Mn3Te2Se2 [C2/m] | r2SCAN | n(Mn 3d) per atom summed over filled states: 5.4 | band center ε_3d − EF of occupied Mn states: -3.37 eV | n(Te 5s) per atom summed over filled states: 1.9 | band center ε_5s − EF of occupied Te states: -11.35 eV | n(Te 5p) per atom summed over filled states: 4.6 | band center ε_5p − EF of occupied Te states: -2.93 eV
Y8BSe3S4 [R-3m] | r2SCAN | n(Y 4d) per atom summed over filled states: 2.1 | n(B 2p) per atom summed over filled states: 2.7 | band center ε_2p − EF of occupied B states: -1.55 eV | n(Se 4p) per atom summed over filled states: 4.6 | band center ε_4p − EF of occupied Se states: -4.96 eV | n(S 3p) per atom summed over filled states: 4.7
VK3Si2O7 [Cmcm] | r²SCAN+U | n(K 3p) per atom summed over filled states: 6.0 | occupied K 3p band centre relative to the VBM: -13.11 eV | n(V 3d) per atom summed over filled states: 3.0 | occupied V 3d band centre relative to the VBM: -2.17 eV | n(Si 3p) per atom summed over filled states: 0.9 | occupied Si 3p band centre relative to the VBM: -5.33 eV
SnGa3Ag12 [P4/mmm] | r2SCAN | n(Ag 4d) per atom summed over filled states: 9.8 | band center ε_4d − EF of occupied Ag states: -5.08 eV | n(Ga 4s) per atom summed over filled states: 1.5 | band center ε_4s − EF of occupied Ga states: -6.36 eV | n(Ga 4p) per atom summed over filled states: 2.5 | band center ε_4p − EF of occupied Ga states: -3.33 eV